First-principles data

Within DFT (PBE), a sheet of Pb2SSe (remark: doubtful) is found to have an effective mass of electrons of 0.15 m_e.